Relaxed structures from a DFT study of Al on Si's site at the C core of the 90° Shockley partial in SiC (F-43m)

They can include metastable forms and reference structures, such as a clean host or a free molecule. Learned potentials proposed many of the starting structures, and made any amorphous part.

Carriers that the clean core traps (288 C and 288 Si atoms, charge +2), relaxed in r2SCAN:
576
Lattice="15.0888 -15.1411 0.0158 16.9147 15.1411 -0.0209 0 0 12.3218" pbc="T T T"
C 12.055 -10.414 0.01
Si 13.835 -9.777 0.009
C 8.443 -7.884 0.017
C 13.823 -7.882 0.007
Si 15.607 -7.253 0.006
C 15.643 -5.363 0.005
C 20.928 -5.381 0.006
Si 22.701 -4.784 0.022
Si 6.602 -4.706 0.011
Si 12.089 -4.72 0.003
Si 17.432 -4.734 0.003
C 22.753 -2.901 0.022
C 27.848 -2.916 0.005
C 6.529 -2.807 0.006
C 12.187 -2.823 0.003
C 17.535 -2.844 0
Si 2.88 -2.203 0.009
Si 14.03 -2.202 0.003
C 2.634 -0.31 0.022
C 14.279 -0.315 0.005
Si 6.044 0.374 0.027
C 16.272 2.212 -0.003
C 27.27 2.158 0.004
Si 18.08 2.844 -0.007
Si 29.044 2.83 -0.008
Si 12.825 2.904 -0.002
C 18.151 4.734 -0.001
C 23.548 4.681 0.027
C 12.863 4.764 0.004
Si 25.351 5.327 0.004
Si 14.63 5.381 0.001
Si 19.95 5.353 0.003
C 9.34 7.243 -0.003
C 14.636 7.256 0.004
C 19.967 7.253 0.001
Si 11.105 7.856 0.019
Si 16.402 7.888 -0.002
Si 21.756 7.882 0.006
C 11.083 9.716 0.046
C 16.366 9.776 -0.006
C 21.733 9.788 -0.004
Si 12.829 10.357 0.004
Si 18.13 10.407 -0.008
C 18.037 12.3 -0.017
Si 10.933 0.506 0.11
Si 23.544 2.754 0.064
Si 24.524 -2.324 0.168
C 25.058 -0.499 0.604
Si 8.785 0.517 1.199
C 26.593 -0.493 1.315
C 13.056 -12.935 1.545
Si 14.814 -12.293 1.549
C 14.74 -10.405 1.548
C 20.032 -10.366 1.533
Si 16.504 -9.768 1.547
C 11.13 -7.887 1.548
C 16.491 -7.883 1.546
C 21.777 -7.881 1.54
Si 12.929 -7.256 1.548
Si 18.261 -7.249 1.544
C 12.965 -5.352 1.548
C 18.292 -5.368 1.543
C 7.55 -5.302 1.548
Si 20.067 -4.752 1.545
Si 9.366 -4.673 1.513
Si 14.771 -4.732 1.546
C 20.148 -2.869 1.539
C 14.874 -2.837 1.547
C 9.404 -2.735 1.459
Si 11.324 -2.165 1.528
Si 16.695 -2.206 1.539
C 22.169 -0.382 1.487
C 16.929 -0.319 1.524
Si 18.76 0.312 1.496
Si 30.176 0.314 1.508
C 3.263 2.23 1.533
C 13.639 2.223 1.54
C 18.957 2.199 1.526
C 8.446 2.319 1.473
Si 20.795 2.804 1.532
Si 4.979 2.912 1.515
Si 15.426 2.855 1.538
Si 10.202 2.954 1.531
C 15.493 4.738 1.541
C 20.845 4.708 1.541
C 26.244 4.665 1.538
C 10.218 4.795 1.539
Si 6.696 5.409 1.511
Si 11.99 5.386 1.544
Si 17.276 5.369 1.539
C 17.29 7.26 1.539
C 22.667 7.25 1.548
Si 13.749 7.876 1.546
Si 19.072 7.889 1.539
C 13.716 9.751 1.547
C 19.043 9.786 1.535
Si 15.465 10.396 1.535
Si 20.821 10.423 1.535
C 15.376 12.282 1.522
Si 17.113 12.928 1.522
C 16.901 14.821 1.515
Si 11.13 -9.806 1.552
Si 23.547 -7.289 1.55
Si 7.544 -7.239 1.559
C 23.543 -5.445 1.558
Si 25.293 -4.836 1.624
C 3.829 -2.816 1.554
Si 21.924 -2.272 1.552
Si 26.967 -2.329 1.553
Si 5.61 -2.159 1.567
C 5.337 -0.266 1.609
C 11.715 -0.295 1.586
Si 3.47 0.349 1.56
Si 13.491 0.341 1.553
Si 26.269 2.726 1.551
Si 22.654 5.325 1.566
C 11.989 7.244 1.555
C 25.264 -2.994 1.713
C 24.384 2.107 1.655
Si 23.92 0.231 1.868
C 9.086 -0.279 2.931
Si 8.59 -2.122 3.034
C 29.285 -0.336 3.009
Si 21.339 0.268 3.017
Si 27.403 0.265 2.961
Si 7.58 2.959 3.022
C 7.58 4.803 3.047
C 15.718 -12.926 3.088
Si 17.462 -12.279 3.091
C 12.051 -10.422 3.088
C 17.396 -10.4 3.087
Si 13.833 -9.781 3.087
Si 19.147 -9.755 3.082
C 8.442 -7.886 3.096
C 13.823 -7.886 3.087
C 19.132 -7.887 3.084
Si 15.607 -7.256 3.086
Si 20.895 -7.27 3.081
Si 10.236 -7.237 3.085
C 15.644 -5.365 3.085
C 20.904 -5.416 3.085
C 10.256 -5.304 3.074
Si 22.67 -4.844 3.091
Si 6.652 -4.652 3.093
Si 12.08 -4.709 3.087
Si 17.431 -4.735 3.083
C 22.676 -3.019 3.088
C 27.851 -2.902 3.1
C 12.158 -2.804 3.095
C 17.532 -2.847 3.08
C 6.649 -2.675 3.091
Si 2.871 -2.204 3.088
Si 14.02 -2.196 3.089
Si 19.325 -2.224 3.076
C 2.636 -0.309 3.087
C 14.278 -0.309 3.103
C 19.541 -0.335 3.055
Si 0.823 0.326 3.07
Si 16.101 0.327 3.079
Si 10.866 0.361 3.102
C 11.013 2.241 3.064
C 16.279 2.212 3.076
C 21.656 2.156 3.095
C 27.246 2.163 3.063
C 5.828 2.345 3.067
Si 18.086 2.842 3.071
Si 29.033 2.819 3.059
Si 12.792 2.863 3.077
C 12.845 4.738 3.083
C 18.157 4.735 3.076
C 23.545 4.68 3.128
Si 25.352 5.324 3.086
Si 9.344 5.407 3.075
Si 14.62 5.367 3.081
Si 19.956 5.356 3.081
C 14.629 7.246 3.084
C 9.339 7.254 3.082
C 19.977 7.263 3.079
Si 11.109 7.851 3.101
Si 16.398 7.883 3.079
Si 21.771 7.899 3.084
C 11.092 9.701 3.128
C 16.362 9.771 3.075
C 21.764 9.827 3.075
Si 12.829 10.36 3.093
Si 18.126 10.404 3.072
C 18.031 12.296 3.063
Si 14.468 12.916 3.054
Si 5.991 0.505 3.186
Si 23.533 2.755 3.184
Si 24.357 -2.347 3.266
C 23.843 -0.514 3.731
Si 8.129 0.523 4.285
C 22.303 -0.502 4.403
C 26.737 -0.381 4.546
C 13.041 -12.938 4.621
Si 14.808 -12.297 4.626
C 14.735 -10.409 4.628
C 20.032 -10.364 4.63
Si 11.149 -9.783 4.629
Si 16.502 -9.771 4.627
C 11.14 -7.874 4.624
C 16.489 -7.886 4.626
C 21.779 -7.878 4.622
Si 12.934 -7.25 4.626
Si 18.258 -7.253 4.623
Si 23.548 -7.279 4.638
Si 7.543 -7.24 4.637
C 12.969 -5.351 4.623
C 18.287 -5.375 4.624
C 23.545 -5.428 4.644
C 7.55 -5.305 4.633
Si 20.061 -4.765 4.623
Si 9.364 -4.675 4.627
Si 14.774 -4.731 4.624
C 20.134 -2.893 4.62
C 3.815 -2.83 4.622
C 14.879 -2.84 4.623
C 9.4 -2.737 4.627
Si 21.907 -2.329 4.61
Si 26.961 -2.272 4.63
Si 5.586 -2.163 4.627
Si 16.695 -2.206 4.62
C 16.926 -0.319 4.618
Si 3.424 0.347 4.637
Si 13.444 0.345 4.644
Si 18.738 0.316 4.6
Si 30.153 0.311 4.568
C 3.259 2.231 4.619
C 13.631 2.223 4.62
C 18.944 2.205 4.615
C 8.437 2.322 4.559
Si 20.775 2.818 4.619
Si 26.34 2.805 4.636
Si 4.979 2.917 4.623
Si 10.196 2.915 4.598
Si 15.424 2.852 4.616
C 15.491 4.736 4.62
C 20.838 4.719 4.626
C 26.279 4.71 4.621
C 10.215 4.771 4.61
Si 22.647 5.337 4.648
Si 6.698 5.408 4.598
Si 11.985 5.377 4.625
Si 17.276 5.366 4.618
C 11.987 7.238 4.637
C 17.29 7.257 4.618
C 22.664 7.257 4.63
Si 13.749 7.87 4.625
Si 19.071 7.884 4.619
C 13.718 9.743 4.626
C 19.04 9.781 4.612
Si 15.464 10.397 4.614
Si 20.818 10.416 4.613
C 15.374 12.287 4.6
Si 17.113 12.93 4.6
C 16.896 14.823 4.582
Si 25.302 -4.824 4.682
C 25.279 -2.974 4.738
Si 11.293 -2.164 4.652
C 5.202 -0.287 4.675
C 11.572 -0.274 4.691
C 24.558 2.141 4.74
Si 24.989 0.258 4.952
C 7.827 -0.289 6
Si 21.512 0.259 6.046
Si 8.324 -2.156 6.107
C 19.628 -0.339 6.1
C 29.366 -0.339 6.124
Si 27.568 0.264 6.08
C 21.688 2.157 6.136
C 5.874 2.258 6.148
Si 7.584 2.945 6.11
C 7.579 4.792 6.132
Si 9.345 5.395 6.149
C 18.037 12.3 6.144
Si 14.473 12.908 6.142
C 15.713 -12.926 6.168
Si 17.457 -12.279 6.172
C 12.055 -10.415 6.171
C 17.396 -10.396 6.168
Si 13.835 -9.777 6.17
Si 19.146 -9.739 6.164
C 8.443 -7.884 6.178
C 13.823 -7.882 6.168
C 19.138 -7.869 6.164
Si 15.607 -7.253 6.167
Si 20.907 -7.25 6.163
Si 10.24 -7.246 6.166
C 15.643 -5.363 6.166
C 20.928 -5.38 6.167
C 10.27 -5.329 6.154
Si 22.701 -4.784 6.182
Si 6.602 -4.706 6.172
Si 12.089 -4.72 6.164
Si 17.432 -4.734 6.164
C 22.753 -2.9 6.183
C 27.848 -2.916 6.166
C 6.529 -2.807 6.167
C 12.187 -2.823 6.164
C 17.535 -2.844 6.161
Si 2.88 -2.203 6.17
Si 14.03 -2.202 6.164
Si 19.336 -2.221 6.152
C 2.634 -0.311 6.183
C 14.279 -0.315 6.165
Si 0.812 0.326 6.158
Si 16.09 0.326 6.152
Si 6.044 0.374 6.188
C 16.272 2.212 6.157
C 27.27 2.157 6.165
C 11.06 2.342 6.154
Si 18.08 2.844 6.154
Si 23.544 2.754 6.225
Si 29.044 2.83 6.153
Si 12.825 2.904 6.159
C 18.151 4.734 6.16
C 23.548 4.681 6.188
C 12.863 4.764 6.165
Si 25.351 5.327 6.165
Si 14.63 5.381 6.162
Si 19.95 5.353 6.164
C 9.341 7.243 6.158
C 14.636 7.256 6.165
C 19.967 7.253 6.162
Si 11.106 7.856 6.179
Si 16.402 7.888 6.159
Si 21.756 7.882 6.167
C 11.083 9.716 6.207
C 16.366 9.776 6.155
C 21.733 9.788 6.157
Si 12.829 10.357 6.165
Si 18.13 10.407 6.152
Si 24.524 -2.323 6.33
Si 10.933 0.506 6.271
C 25.058 -0.499 6.766
Si 8.785 0.517 7.36
C 26.593 -0.493 7.476
C 9.404 -2.735 7.62
C 22.169 -0.382 7.648
C 8.446 2.319 7.634
C 13.056 -12.935 7.706
Si 14.814 -12.293 7.71
C 14.74 -10.405 7.709
C 20.032 -10.366 7.694
Si 11.13 -9.806 7.712
Si 16.504 -9.768 7.708
C 11.13 -7.887 7.709
C 16.492 -7.883 7.706
C 21.777 -7.881 7.7
Si 12.929 -7.256 7.709
Si 23.547 -7.289 7.711
Si 7.544 -7.239 7.72
Si 18.261 -7.248 7.705
C 12.965 -5.352 7.709
C 18.292 -5.368 7.704
C 23.543 -5.444 7.719
C 7.55 -5.302 7.709
Si 20.067 -4.752 7.706
Si 9.366 -4.673 7.674
Si 14.771 -4.732 7.707
C 20.148 -2.869 7.7
C 3.829 -2.816 7.715
C 14.874 -2.837 7.708
Si 21.924 -2.272 7.713
Si 26.967 -2.329 7.714
Si 5.61 -2.159 7.728
Si 11.324 -2.165 7.689
Si 16.695 -2.206 7.7
C 11.715 -0.295 7.747
C 16.929 -0.319 7.685
Si 3.47 0.349 7.721
Si 13.491 0.341 7.714
Si 18.76 0.312 7.657
Si 30.176 0.314 7.669
C 3.263 2.23 7.694
C 13.639 2.223 7.7
C 18.956 2.199 7.687
Si 26.269 2.726 7.711
Si 20.795 2.803 7.692
Si 4.979 2.912 7.676
Si 15.426 2.855 7.699
Si 10.202 2.954 7.692
C 15.493 4.738 7.701
C 20.845 4.708 7.702
C 26.244 4.665 7.699
C 10.218 4.795 7.7
Si 22.654 5.325 7.727
Si 6.696 5.409 7.672
Si 11.99 5.386 7.705
Si 17.276 5.369 7.7
C 11.989 7.244 7.716
C 17.29 7.26 7.7
C 22.667 7.25 7.709
Si 13.749 7.876 7.707
Si 19.072 7.889 7.7
C 13.716 9.751 7.708
C 19.043 9.786 7.696
Si 15.465 10.396 7.696
Si 20.821 10.423 7.696
C 15.376 12.282 7.683
Si 17.114 12.928 7.683
C 16.901 14.821 7.675
Si 25.293 -4.836 7.785
C 5.337 -0.266 7.769
C 24.384 2.106 7.816
C 25.265 -2.994 7.874
Si 23.919 0.232 8.028
C 9.086 -0.279 9.091
Si 27.403 0.265 9.121
C 15.718 -12.926 9.249
C 12.051 -10.422 9.249
C 17.396 -10.4 9.248
Si 13.833 -9.782 9.248
Si 19.147 -9.755 9.243
C 13.823 -7.886 9.248
C 19.132 -7.887 9.244
Si 15.607 -7.255 9.247
Si 20.895 -7.27 9.242
Si 10.236 -7.237 9.246
C 15.644 -5.365 9.246
C 20.904 -5.416 9.246
C 10.256 -5.304 9.235
Si 12.08 -4.709 9.248
Si 17.431 -4.735 9.244
C 22.676 -3.019 9.249
C 17.532 -2.847 9.241
Si 2.871 -2.204 9.248
Si 14.02 -2.196 9.25
Si 19.325 -2.224 9.237
Si 8.59 -2.122 9.195
C 2.636 -0.309 9.248
C 19.541 -0.336 9.216
C 29.285 -0.336 9.169
Si 0.823 0.326 9.231
Si 16.101 0.327 9.24
Si 21.339 0.268 9.178
C 11.013 2.242 9.225
C 16.279 2.212 9.237
C 27.245 2.163 9.224
C 5.828 2.345 9.228
Si 18.086 2.842 9.232
Si 29.033 2.819 9.22
Si 12.792 2.863 9.238
Si 7.58 2.959 9.183
C 12.845 4.738 9.244
C 18.157 4.735 9.237
C 7.58 4.803 9.208
Si 25.352 5.324 9.247
Si 9.344 5.407 9.236
Si 14.62 5.367 9.242
Si 19.956 5.356 9.242
C 14.629 7.246 9.245
C 9.339 7.254 9.243
C 19.977 7.263 9.24
Si 16.398 7.883 9.24
Si 21.771 7.899 9.245
C 16.362 9.771 9.236
C 21.764 9.826 9.236
Si 18.126 10.404 9.233
C 18.031 12.296 9.224
Si 14.468 12.916 9.215
Si 17.462 -12.279 9.252
C 8.442 -7.886 9.257
Si 22.67 -4.844 9.252
Si 6.652 -4.652 9.254
C 27.851 -2.902 9.261
C 12.158 -2.804 9.256
C 6.649 -2.675 9.252
C 14.278 -0.31 9.264
Si 10.866 0.361 9.263
Si 5.991 0.505 9.347
C 21.656 2.156 9.255
Si 23.533 2.755 9.345
C 23.545 4.68 9.288
Si 11.109 7.851 9.262
C 11.092 9.7 9.289
Si 12.829 10.36 9.254
Si 24.357 -2.347 9.427
C 23.843 -0.513 9.891
Si 8.129 0.523 10.446
C 22.303 -0.502 10.564
C 26.737 -0.381 10.706
Si 30.153 0.311 10.729
C 8.437 2.322 10.72
C 16.896 14.823 10.743
C 13.041 -12.938 10.782
Si 14.808 -12.297 10.787
C 14.735 -10.409 10.789
C 20.032 -10.364 10.791
Si 11.149 -9.783 10.79
Si 16.502 -9.771 10.788
C 11.14 -7.874 10.785
C 16.489 -7.886 10.787
C 21.779 -7.878 10.783
Si 12.934 -7.25 10.786
Si 18.258 -7.253 10.784
Si 23.548 -7.279 10.799
Si 7.543 -7.24 10.798
C 12.969 -5.351 10.784
C 18.287 -5.375 10.785
C 23.545 -5.428 10.805
C 7.55 -5.305 10.794
Si 20.061 -4.765 10.784
Si 25.302 -4.824 10.843
Si 9.364 -4.675 10.788
Si 14.774 -4.731 10.785
C 20.134 -2.893 10.781
C 3.815 -2.83 10.783
C 14.879 -2.84 10.784
C 9.4 -2.737 10.788
Si 21.907 -2.329 10.771
Si 26.961 -2.272 10.791
Si 5.586 -2.163 10.788
Si 11.293 -2.164 10.813
Si 16.695 -2.206 10.781
C 5.203 -0.288 10.836
C 16.926 -0.319 10.779
Si 3.424 0.347 10.798
Si 13.444 0.345 10.805
Si 18.738 0.316 10.761
C 3.259 2.231 10.78
C 13.631 2.223 10.781
C 18.944 2.204 10.776
Si 20.775 2.818 10.78
Si 26.34 2.806 10.797
Si 4.979 2.917 10.784
Si 10.196 2.915 10.759
Si 15.424 2.851 10.777
C 15.491 4.736 10.781
C 20.838 4.719 10.787
C 26.28 4.71 10.782
C 10.215 4.771 10.771
Si 22.647 5.337 10.809
Si 6.698 5.408 10.759
Si 11.985 5.377 10.786
Si 17.276 5.366 10.779
C 11.987 7.238 10.798
C 17.29 7.256 10.779
C 22.664 7.257 10.791
Si 13.749 7.87 10.786
Si 19.071 7.884 10.78
C 13.718 9.743 10.787
C 19.04 9.781 10.773
Si 15.464 10.397 10.775
Si 20.818 10.416 10.774
C 15.374 12.287 10.761
Si 17.113 12.93 10.761
C 25.279 -2.974 10.899
C 11.572 -0.274 10.852
C 24.558 2.141 10.9
Si 24.989 0.259 11.112
C 7.827 -0.289 12.161
Si 21.513 0.259 12.207
Si 27.568 0.264 12.241
C 15.713 -12.926 12.329
Si 17.457 -12.279 12.333
C 17.396 -10.396 12.329
Si 19.146 -9.739 12.325
C 19.138 -7.869 12.325
Si 20.906 -7.251 12.324
Si 10.24 -7.246 12.327
C 10.27 -5.329 12.315
Si 8.324 -2.156 12.268
Si 19.336 -2.221 12.313
C 19.628 -0.339 12.261
C 29.367 -0.339 12.285
Si 0.812 0.326 12.319
Si 16.09 0.326 12.313
C 21.688 2.157 12.297
C 5.874 2.258 12.309
C 11.06 2.342 12.315
Si 7.584 2.945 12.271
C 7.579 4.792 12.293
Si 9.345 5.394 12.31
Si 14.473 12.908 12.302
